B2GP-PLYP-D3(BJ)//ωB97X-D3(BJ) run on gas-phase dissociative ionization e⁻ + ScCl2(NHtBu) → ScCl2⁺ + NHtBu + 2 e⁻ (remark: not checked against measurements) finished: reaction threshold energy from thermochemistry at 0 K = 11.42 eV
PBE0-D3(BJ)//ωB97X-D3(BJ) run on gas-phase ion-pair formation e⁻ + Fe(CO)₃(thf) → Fe(CO)₃⁻ + THF⁺ + e⁻, thf: tetrahydrofuran (remark: not checked against measurements; a ground state's spin is unsure) finished: reaction threshold energy from thermochemistry at 0 K = 8.49 eV
r2SCAN-D4//ωB97X-D3(BJ) run on gas-phase dissociative ionization e⁻ + Te(NH2)(NEt2) → Te(NEt2)⁺ + NH2 + 2 e⁻ (remark: not checked against measurements; a ground state's spin is unsure) finished: reaction threshold energy from thermochemistry at 0 K = 9.19 eV
PBE0-D3(BJ)//ωB97X-D3(BJ) run on gas-phase ion-pair formation e⁻ + AsMe2(SiMe3) → AsMe(SiMe3)⁺ (rearranged) + CH3⁻ + e⁻ (remark: not checked against measurements) finished: reaction threshold energy from thermochemistry at 0 K = 9.85 eV